DFT results

CaZr(AsO$_{4}$)$_{2}$ in I-4m2
functional: an optimally tuned hybrid (PBE-based, with a spin-orbit correction)
min. direct gap minus E$_{g}$ (optimally tuned hybrid DFT): 0.00 eV

Cd4TeSeS2 in I-42m
functional: an optimally tuned hybrid (PBE-based, with a spin-orbit correction)
min. direct gap minus E$_{g}$ (optimally tuned hybrid DFT): 0.00 eV

MgSi$_{4}$C$_{4}$ in R-3m
functional: an optimally tuned hybrid (PBE-based)
min. direct gap minus E$_{g}$ (optimally tuned hybrid DFT): 1.84 eV
tuned percentage of short-range HF exchange: 21.4 %
Wannier spread Ω of the orbital used for tuning: 2.16 Å²

Zn$_{7}$O$_{6}$S in C2
functional: an optimally tuned hybrid (PBE-based, with a spin-orbit correction)
min. direct gap minus E$_{g}$ (optimally tuned hybrid DFT): 0.00 eV

CuMg$_{2}$AlS$_{4}$ in Pmn2$_{1}$
functional: an optimally tuned hybrid (PBE-based, with a spin-orbit correction)
min. direct gap minus E$_{g}$ (optimally tuned hybrid DFT): 0.00 eV

Ba$_{2}$Sc$_{2}$O$_{5}$ in Pbam
functional: an optimally tuned hybrid (PBE-based, with a spin-orbit correction)
min. direct gap minus E$_{g}$ (optimally tuned hybrid DFT): 0.15 eV

Be$_{5}$Te$_{4}$S in P2$_{1}$
functional: an optimally tuned hybrid (PBE-based, with a spin-orbit correction)
min. direct gap minus E$_{g}$ (optimally tuned hybrid DFT): 0.17 eV

Cs2MgHgCdTe4 in I222
functional: an optimally tuned hybrid (PBE-based, with a spin-orbit correction)
min. direct gap minus E$_{g}$ (optimally tuned hybrid DFT): 0.00 eV

kesterite-type copper zinc silicon sulfide
functional: an optimally tuned hybrid (PBE-based, with a spin-orbit correction)
min. direct gap minus E$_{g}$ (optimally tuned hybrid DFT): 0.00 eV

GaGeO2N in C2/m
functional: an optimally tuned hybrid (PBE-based, with a spin-orbit correction)
min. direct gap minus E$_{g}$ (optimally tuned hybrid DFT): 0.38 eV

Cs$_{2}$HgSiTe$_{4}$ in C2
functional: an optimally tuned hybrid (PBE-based, with a spin-orbit correction)
min. direct gap minus E$_{g}$ (optimally tuned hybrid DFT): 0.28 eV

CuPt-type InGaP$_{2}$
functional: an optimally tuned hybrid (PBE-based, with a spin-orbit correction)
min. direct gap minus E$_{g}$ (optimally tuned hybrid DFT): 0.00 eV

TlYO$_{3}$ in Ibca
functional: an optimally tuned hybrid (PBE-based, with a spin-orbit correction)
min. direct gap minus E$_{g}$ (optimally tuned hybrid DFT): 0.00 eV

calcium metaborate in Pbcn
functional: an optimally tuned hybrid (PBE-based)
min. direct gap minus E$_{g}$ (optimally tuned hybrid DFT): 0.12 eV
tuned percentage of short-range HF exchange: 36.6 %
Wannier spread Ω of the orbital used for tuning: 1.01 Å²

antipolar orthorhombic zirconium dioxide
functional: an optimally tuned hybrid (PBE-based, with a spin-orbit correction)
min. direct gap minus E$_{g}$ (optimally tuned hybrid DFT): 0.14 eV

zinc-blende silicon carbide
functional: an optimally tuned hybrid (PBE-based)
min. direct gap minus E$_{g}$ (optimally tuned hybrid DFT): 3.47 eV
tuned percentage of short-range HF exchange: 24.1 %
Wannier spread Ω of the orbital used for tuning: 2.06 Å²